Calculated properties

[rev-vdW-DF2//r2SCAN+rVV10] (11-20) surface of α-AlF3, reaction Al(NH3)2* + 3 F* → Al vacancy + AlF3(NH3)2(g) at a top Al atom (originally bonded to 5 F), 1.39 nm² cell (remark: not checked against measurements; a state may be metastable): etch product desorption energy = 4.31 eV
[ωB97M-V/SMD//B3LYP-D4] aqueous-phase oxidation of SiH(OH)2-H at the Si-H bond by the HO2⁻ anion, 3 further explicit waters, etchant at 1 mol/L, multistep oxidation (remark: this method missed its lab check; the change with temperature is unreliable; probably too high, as this functional overestimates saddles with a long O-O bond): largest free energy barrier at 80 °C measured from the reactants or any preceding minimum = 66.1 kJ mol⁻¹, log10 of the per-bond transition state theory rate in s⁻¹ at 80 °C in 1 M etchant = 3.1
[r²SCAN] zinc-blende SiGe, (H_i–Va_Si) defect complex, an ordered alloy, net spin 2 μB at charge -1 and 1 μB at charge -2 (remark: the spin is unsure; such barriers missed their lab check, and real ones can be far lower): classical electron-capture energy barrier from the crossing of the configuration-coordinate curves, initial charge -1 = 0.00 eV, Marcus barrier for electron capture in charge state -1 = 0.00 eV, Marcus-theory energy barrier to hole capture, initial charge -2 = 0.67 eV
[optB88-vdW//rev-vdW-DF2] dissociation of adsorbed Ni(CH2CHCH2)2 into Ni(CH2CHCH2)(CH2CCH2)* and H* on Si-terminated NiSi2(111) bearing 5.2 CH3 per nm², 1.15 nm² cell (remark: the same calculation in rev-vdW-DF2 missed its lab check on clean surfaces' barriers; the surface itself rearranges; it binds differently on the clean surface): coverage-induced shift of the transition-state energy from its clean-surface value, both relative to the gas phase = 1.49 eV
[ωB97M-V//ωB97X-D3(BJ)] gas-phase dissociative ionization e⁻ + Cr(CO)4(NMe3) → Cr(CO)4⁺ + NMe3 + 2 e⁻ (remark: not checked against measurements; far from the other functionals; a ground state's spin is unsure): Eth (thermochemical, 0 K) = 7.67 eV
[r²SCAN] silicon dangling bond back-bonded to three oxygen atoms near the interface of SiO2 with Si0.75Ge0.25(110) coherently strained to Si, 4.3 Å into the amorphous SiO2 from interface 2, total charge 0, reaction: Si-H + H2O → Si-OH + H2 (remark: one path at one site in one model; may include a change elsewhere in the stack; only H's modes are counted; not checked against measurements): zero-point energy of the transition state minus that of the reactant state, with hydrogen = -0.170 eV, ΔZPE of the forward barrier for D = -0.120 eV, change in reverse barrier height due to zero-point energy, H case = 0.034 eV, change in reverse barrier height due to zero-point energy, D case = 0.024 eV, zero-point energy contribution to ΔE of reaction, with hydrogen = -0.204 eV, ΔE_ZPE (reaction, D) = -0.144 eV
[PBEsol ΔSCF on HSE06 geometries] 4H-SiC with SiO2 films on its polar faces, C atom (bonded to 1 C at 1.57 Å and 3 Si at 1.92 to 1.94 Å; 1.7 Å from the defect's centre; 5.9 Å into the 4H-SiC from the interface at the C face (000-1) of 4H-SiC) at a Si vacancy (charge +1; spin moment 1 μB; 6.4 Å into the 4H-SiC from the interface at the C face (000-1) of 4H-SiC) in a stack (remark: atoms' shifts narrowly missed their lab check; one small model of the interface; the mean of any spin-split line; atoms move off their sites): C 1s core-level shift relative to the same atom in the defect-free structure = 1.05 eV
[HSE06-D3(BJ)//r2SCAN+rVV10] H-covered Ge(111) with one adatom bound to each topmost Ge, etch step (*Ge)Si(OH)3 + H2O(g) → *GeH + Si(OH)4(g) (H2O breaking the last Si-Ge back bond), 1.25 nm² cell (remark: not checked against measurements): adsorption energy of the pre-reaction complex (negative if exothermic) = -0.47 eV, E(separated products) − E(separated reactants) = -0.49 eV, reaction energy before product desorption (relative to isolated reactants) = -0.75 eV, energy required to desorb the volatile reaction product = 0.25 eV
[transition-state theory with Eckart tunneling on PW6B95-D3(BJ)//ωB97X-D3(BJ)] homogeneous gas-phase protolytic reaction between TaF3I2 and HI producing TaF2I3 and HF (remark: the same calculation in ωB97M-V missed its lab check on rates): log10 of the high-pressure-limit rate constant (cm³ molecule⁻¹ s⁻¹) at 100 °C = -19.3, log10 of the high-pressure-limit rate constant (cm³ molecule⁻¹ s⁻¹) at 200 °C = -18.2, log10 of the high-pressure-limit rate constant (cm³ molecule⁻¹ s⁻¹) at 300 °C = -17.4, log10 of the high-pressure-limit rate constant (cm³ molecule⁻¹ s⁻¹) at 400 °C = -16.9
[BEEF-vdW on rescaled rev-vdW-DF2 geometries] inward diffusion of B at the Si-terminated (021) face of the C49 phase of TiSi2, axes a < c < b, 1.2 B atoms/nm², from its most stable site on the surface to that up to 2.37 Å deep (remark: not checked against measurements; the real surface would probably be partly covered by its own adatoms; the saddle leads to a state with a displaced host atom): overall activation barrier Ea (not ZPE-corrected) = 1.46 eV
[harmonic transition-state theory on r2SCAN+rVV10//rev-vdW-DF2] Co(CO)3(NO)* → Co(CO)2(NO)* + CO* on H-precovered (12.8 nm⁻²) Co/Si-terminated CoSi(100), 1.17 nm² cell (remark: the same calculation in rev-vdW-DF2 missed its lab check on clean surfaces' barriers; the layer rearranges into a higher form than its reference, and a lower one may exist; an adsorbed state may be short-lived; it may split as it lands; the barrier may be far too high, as the top wasn't joined to the reactant; no saddle, as the path falls straight to the products; the slab's lower magnetic state isn't used; may be too fast, as any rise to the separated fragments isn't counted): log10 k_fwd (s⁻¹) at 200 °C = 10.0, log10 k_fwd (s⁻¹) at 300 °C = 10.4, log10 k_fwd (s⁻¹) at 400 °C = 10.7
[ωB97X-D3(BJ)] gaseous NbF5(OMe2), name: (dimethyl ether)pentafluoroniobium: largest F–Nb–O bond angle = 179 °
[harmonic transition-state theory on r2SCAN+rVV10//rev-vdW-DF2] the reaction Co(CH2CCH2)(CO)2* → Co(CH2CCH2)(CO)* + CO* on Co(0001) (remark: the same calculation in rev-vdW-DF2 missed its lab check on barriers; the saddle has no imaginary mode on a rigid slab; an earlier saddle may be higher): log10 kb (s⁻¹ per site, unit coverages) at 300 °C = 9.7
[rev-vdW-DF2] CH3 on Mo(321) with 10.8 preadsorbed F atoms per nm², 1.11 nm² cell (remark: this method missed its lab check on clean surfaces): binding energy to the surface (negative if bound) = -1.86 eV, change in E_ads with respect to the pristine surface (positive = less strongly bound) = 0.96 eV
[binary-encounter-Bethe (BEB) theory on G0W0 levels//ωB97X-D3(BJ)] gaseous ZrCl(OMe)3, name: chlorotrimethoxozirconium (remark: not checked against measurements): peak value of the total electron ionisation cross-section Q_ion = 22.5 Å², position of the maximum in the electron ionisation cross-section = 79 eV
[GGA-PBEsol] P diffusion along the coincidence interface of Ru(0001) with Si-terminated 3C-SiC(111), matched at 4:3 surface cells, rotated by 30°, SiC strained by 1.4% and 1.4% (remark: the same calculation in r2SCAN missed its lab check; an idealized interface): activation enthalpy of diffusion in the [2-1-10] direction, including any defect formation enthalpy = 2.58 eV, activation enthalpy of diffusion in the [01-10] direction, including any defect formation enthalpy = 2.58 eV, activation energy difference relative to bulk diffusion, along the easiest direction = -1.38 eV, difference between grain-boundary and bulk activation energies plus segregation energy (lowest-barrier direction) = -2.13 eV
[PBE0-D3(BJ)/SMD//B3LYP-D4] H3PO4-mediated scission of the Si–O bond of Si(CH2OH)(OH)2-OSiH3, a cluster model of a low-κ film or a silane monolayer, in water, 3 further explicit waters, etchant at 1 mol/L, associative path (remark: this method missed its lab check; the change with temperature is unreliable): log10 of the per-bond transition state theory rate in s⁻¹ at 80 °C in 1 M etchant = 2.2, log10 of the per-bond transition state theory rate in s⁻¹ at 160 °C in 1 M etchant = 2.0
[rev-vdW-DF2] Al(C2H5)3* on acac-precovered Al3Sc(111) (mixed Al–Sc termination, 2.5 acac ligands/nm²), 2.03 nm² cell, acac: acetylacetonate: net QTAIM charge on the adsorbate = -0.27 e, ΔΦ (after minus before adsorption) = 0.04 eV, largest harmonic frequency of the adsorbed species = 2991 cm⁻¹
[r2SCAN on HSE06 geometries] wurtzite AlN [P63mc], Ga on Al's site next to interstitial N, charge +1, spin 1, about Cs symmetry, nucleus: N with 1 N at 1.27 Å, 1 Al at 1.90 Å and 1 Ga at 1.96 Å, part of the defect and with the most spin: ¹⁴N nuclear quadrupole coupling constant = -1.22 MHz, net unpaired spin inside the atomic Voronoi polyhedron = 0.837 electrons
[rev-vdW-DF2//r2SCAN+rVV10] Cl-covered Au(100) at a coverage of 5.9 Cl atoms/nm², starting from the clean surface, removal of one surface atom as Au(g), 1.34 nm² cell (remark: not checked against measurements; an upper bound): removal energy at the easiest site found, with any ligands taken from the surface = 3.65 eV
[ωB97M-V/SMD//B3LYP-D4] the aqueous cleavage of the Si-O bond of Si(CH2Cl)(CH3)2-OSiH3 (a cluster model of a silylated oxide or low-k film) by H3PO4, 3 further explicit waters, etchant at 1 mol/L, direct path with no adduct (remark: this method missed its lab check): gas-phase electronic contribution to ΔG‡ at 25 °C = -43.6 kJ mol⁻¹, continuum solvation contribution to the Gibbs energy of activation at 25 °C = 83.2 kJ mol⁻¹, vibrational zero-point term in the activation Gibbs energy at T = 25 °C = 3.0 kJ mol⁻¹, thermal enthalpy term ΔH‡_therm of the Gibbs energy of activation at 25 °C = -2.3 kJ mol⁻¹, activation entropy term −TΔS‡ at 25 °C = 62.8 kJ mol⁻¹
[DD-PBE0 on HSE06 geometries] rutile TiO2 [P4_2/mnm], Y_Ti, charge 0, spin 1/2, about C1 symmetry, nucleus: O with 2 Ti at 1.89 to 1.90 Å and 1 Y at 2.18 Å, 2.67 Å from the atom with the most spin: isotropic hyperfine interaction with the oxygen-17 nucleus = -3.93 MHz, anisotropic part b of the ¹⁷O hyperfine interaction (A∥ = a_iso + 2b) = -5.35 MHz, e²qQ/h for ¹⁷O = -1.48 MHz, net unpaired spin inside the atomic Voronoi polyhedron = 0.030 electrons
[ωB97M(2) with measured sublimation enthalpies] reaction Zn(C2H5)2(g) + 1/3 [CuI]3(g) → Cu(s) + Zn(C2H5)I(g) + 1/2 C2H4(g) + 1/2 C2H6(g) (remark: the same calculation in ωB97M-V missed its lab check): ΔH_rxn(298 K) = -0.66 eV
[GGA-PBEsol] Ti diffusion along the (10-13)[1-210] symmetric tilt grain boundary in hcp Ru (remark: the same calculation in r2SCAN missed its lab check): energy difference between substitutional Ti and the most stable state of Ti there = 0.00 eV, relative energy of the substitutional Ti–vacancy pair on Ru sites, referenced to the most stable Ti state there = 2.00 eV
[LAK on r2SCAN geometries] amorphous Ga-Zn oxide (Ga:Zn = 2:1), O atom (bonded to 2 Ga and 1 Zn; 3.14 Å from the defect) at interstitial H (charge -1; as a hydroxyl; nearest metals Ga at 2.4 Å, Ga at 2.6 Å, Ga at 2.9 Å, Zn at 3.0 Å and Ga at 3.1 Å) (remark: such values missed their lab check; a learned potential made the glass; metals trap two of the electrons): oxygen-17 quadrupolar coupling C_Q = -2.68 MHz
[rev-vdW-DF2] CHCCHCC_ad on the CoAl(110) facet terminated by both Al and Co and already bearing O adatoms at an areal density of 4.4 nm⁻², 0.91 nm² cell (remark: this method missed its lab check on clean surfaces; the layer rearranges into a lower form than its reference): formation energy (reference species: CH4(g), H2(g)) = 6.46 eV, change in E_ads with respect to the pristine surface (positive = less strongly bound) = 0.49 eV
[r2SCAN+rVV10//rev-vdW-DF2] elementary step SiCl4* → SiCl3* + Cl* on RuSi(110) (CsCl structure, Ru/Si termination) precovered with 12.3 O nm⁻², 0.97 nm² cell (remark: the same calculation in rev-vdW-DF2 missed its lab check on clean surfaces' barriers; the surface itself rearranges; the layer rearranges into a lower form than its reference; an adsorbed state may be short-lived; the layer has a lower arrangement that the search missed; counts from the reactant's rearranged layer; the search may have missed a lower arrangement of the layer; may include a further rebuilding of the surface; only an estimate, as no saddle converged; DFT didn't follow the whole path): forward barrier Ea,fwd, referenced to the adsorbed reactant = 2.20 eV
[r2SCAN with HSE06 band edges] Zn2SnO4 [P4122], interstitial P, in the growth that favours it most, with chemical potentials relative to the elements of -1.92 eV for P (remark: a lower state may be missing; not checked against measurements): formation energy (charge +1, Fermi level at VBM) = 2.78 eV
[r2SCAN+rVV10] orthorhombic (Pca2_1) Hf0.5Zr0.5O2(001) ferroelectric capacitor with W(110) electrodes at zero bias, 8 cation planes thick, ordered alloy, bcc W strained to fit the film, abrupt single-domain model, polarization counted from cubic fluorite, with Sc in place of all the outermost cations and 1/2 O removed for each outermost cation at its top interface, polarized away from the top interface, planes counted from the interface that the polarization points away from (remark: not checked against measurements): PDOS of cation plane 7 at the Fermi level = 0.0086 per eV per cation, PDOS of cation plane 8 at the Fermi level = 0.22 per eV per cation
[PBEsol on r2SCAN+rVV10 geometries] perovskite (CaTiO3)_8 cell with Mg occupying 1 and Nb occupying 2 of the Ti positions, lowest arrangement found, stress-free, space group P1, pseudocubic axes a ≤ b ≤ c (remark: this method missed its lab check): optical dielectric constant along the a axis = 5.66, electronic dielectric constant ε∞ along b = 5.68, high-frequency relative permittivity parallel to the c axis = 5.57
[rev-vdW-DF2] pristine (0001) surface of hexagonal La2O3, ordered monolayer of the alcohol C4H10O (R-OH → RO* + H*, R = butyl, H* on a surface anion), 3.74 molecules per nm², 2 per cell (remark: this kind of calculation missed its lab check; includes a rearrangement of the surface): monolayer thickness (top atom of the uncoated surface to top atom of the molecules, excluding H) = 4.8 angstrom
[r2SCAN+rVV10] hydrogenated amorphous silicon carbonitride (a-SiCN:H, 21 at.% H, Si46N32C26H28 cell), reaction Si-H + HCl → Si-Cl + H2 of one molecule with one Si-H bond, at one 1.5 Å bond picked as typical, with the attacked Si bonded to H at 1.50, C at 1.82, C at 1.84 and C at 1.88 Å, and the leaving H to 1 Si (remark: barely checked against measurements; the glass is a bond-switching model; other bonds change too; this glass's gap and easiest reactions may be those of defects; probably about 0.2 eV too low, to judge by coupled cluster on molecules): saddle-point energy (isolated molecule + pristine glass taken as zero) = 1.26 eV, activation energy Ea from the lowest-energy pre-reaction state at the bond = 0.55 eV